First-principles data

crystal	system	functional	remark	result
OH-terminated m-HfO2(-111) (terminal OH: 2.3 nm⁻², bridging OH: 2.3 nm⁻²)	C atom (in C12H15HfO; bonded to 3 C and Hf; one of 2 alike) of the adsorbed product of the step O-Hf(MeCp)2(OMe)* + H2O → O-Hf(MeCp)2(OH)* + MeOH (earlier: Hf(MeCp)2Me(OMe) binds at O-H and loses Me as CH4), adsorbed at a surface density of 0.76 × 10¹⁴ per cm²	r2SCAN ΔSCF on r2SCAN+rVV10 geometries	not checked against measurements; the product may have lower forms	core-level C 1s binding-energy shift (relative to C bonded to 3 C and Hf in gaseous Hf(MeCp)2Me(OMe)) -0.10 eV; initial-state part of the C 1s shift (relative to C bonded to 3 C and Hf in gaseous Hf(MeCp)2Me(OMe)) 0.77 eV; final-state (screening) part of the C 1s shift (relative to C bonded to 3 C and Hf in gaseous Hf(MeCp)2Me(OMe)) -0.87 eV
AlN(10-10) surface with every topmost Al capped by one NH2 and every topmost N by one H	C atom (in C3H9AlNO; bonded to 3 H and C; one of 2 alike) of the adsorbed product of the step N-AlMe(OiPr)* + NH3 → N-Al(NH2)(OiPr)* + CH4 (earlier: AlMe2(OiPr) monomer binds at N-H and loses Me as CH4), adsorbed at a surface density of 1.08 × 10¹⁴ per cm²	r2SCAN ΔSCF on r2SCAN+rVV10 geometries	not checked against measurements; the product may have lower forms	C 1s XPS chemical shift vs. C bonded to 3 H and one C in gaseous Me2Al(OiPr) -0.93 eV; initial-state part of the C 1s shift (relative to C bonded to 3 H and C in gaseous AlMe2(OiPr)) 0.15 eV; final-state (screening) part of the C 1s shift (relative to C bonded to 3 H and C in gaseous AlMe2(OiPr)) -1.08 eV
adsorbate-free Co (0001) facet	C atom (bonded to 2 H, O and C) of intact adsorbed EtOH, adsorbed at a surface density of 1.19 × 10¹⁴ per cm²	RPBE ΔSCF on r2SCAN+rVV10 geometries	not checked against measurements	core-level C 1s binding-energy shift (relative to C bonded to 2 H, O and C in gaseous EtOH, after adding the adsorbate-free surface's work function) -0.98 eV
SiO2 on 4H-SiC(0001) and (000-1)	added C atom (bonded to 1 C at 1.36 Å and 2 Si at 1.78 Å; 6.1 Å into the 4H-SiC from the interface at the C face (000-1) of 4H-SiC) at interstitial C (charge 0; spin moment 2 μB; 6.1 Å into the 4H-SiC from the interface at the C face (000-1) of 4H-SiC) in a stack	r2SCAN ΔSCF on HSE06 geometries	atoms' shifts narrowly missed their lab check; one small model of the interface; the mean of any spin-split line	EB(C 1s) − ⟨EB⟩(C 1s inside defect-free 4H-SiC) -0.36 eV
a-SiO2 (4.1 Si-CH3/nm²)	C atom (in C11H20O2; bonded to 4 C; one of 2 alike) of reacted 2,2,6,6-tetramethyl-3,5-heptanedione (enol) (turned into C12H23O2 (with CH3 from the slab, on Si)), adsorbed at a surface density of 0.34 × 10¹⁴ per cm²	r2SCAN ΔSCF on r2SCAN+rVV10 geometries	not checked against measurements; one small patch, and a learned potential made the glass; other products may be lower	core-level C 1s binding-energy shift (relative to C bonded to 4 C in gaseous Hthd, 1.51, 1.53, 1.54 and 1.54 Å from its heavy neighbours) -1.24 eV; initial-state part of the C 1s shift (relative to C bonded to 4 C in gaseous Hthd, 1.51, 1.53, 1.54 and 1.54 Å from its heavy neighbours) -0.60 eV; final-state (screening) part of the C 1s shift (relative to C bonded to 4 C in gaseous Hthd, 1.51, 1.53, 1.54 and 1.54 Å from its heavy neighbours) -0.64 eV
adsorbate-free Mo (110) facet	C atom (bonded to 2 F and C, and to Mo of the surface) of intact adsorbed hexafluorobutadiene, adsorbed at a surface density of 0.89 × 10¹⁴ per cm²	RPBE ΔSCF on r2SCAN+rVV10 geometries	not checked against measurements; at best metastable, as a reacted form is lower	chemical shift of the carbon 1s binding energy relative to C with 2 F and one C as neighbours in C4F6 vapour after adding the work function of the surface without adsorbate -3.82 eV
β-Si3N4 (0001) facet functionalized with NH2 at 6.0/nm² and NH at 6.0/nm²	C atom (in C3H9AlNO; bonded to H, O and 2 C) of the adsorbed product of the step N-AlMe(OiPr)* + NH3 → N-Al(NH2)(OiPr)* + CH4 (earlier: AlMe2(OiPr) monomer binds at N-H and loses Me as CH4), adsorbed at a surface density of 0.67 × 10¹⁴ per cm²	PBEsol ΔSCF on r2SCAN+rVV10 geometries	not checked against measurements; the product may have lower forms	C 1s BE shift from gas-phase DMAI (reference atom: C bonded to H, O and 2 C) -1.52 eV
Si(100)-(2×1), with one F on each dimer atom	C atom (in C5H5N; bonded to H, N and C, and to Si of the surface) of reacted pyridine (inserted into a surface Si-Si bond), coverage 0.85 per nm²	PBEsol ΔSCF on r2SCAN+rVV10 geometries	not checked against measurements; other products may be lower	core-level C 1s binding-energy shift (relative to C bonded to H, N and C in gaseous pyridine) -0.12 eV